We ran PBEsol on AgSbS [Pnma] and found that its volume is 26.1 Å³ per atom. When Ag2CuAsTe4 [I-4] (+2% biaxial strain in the (110) plane, other dimensions held) is calculated with r²SCAN, the average nearest-neighbour interatomic distance is 2.647 Å, the shortest center-to-vertex distance in the As coordination polyhedron is 2.682 Å and the first-shell As bond distance (max.) is 2.691 Å.